Calculated properties

crystal  symmetry  method  calculated ε(lowest unoccupied) − ε(highest occupied) [eV]
Ga₂PSb  P3m1  TM  0.000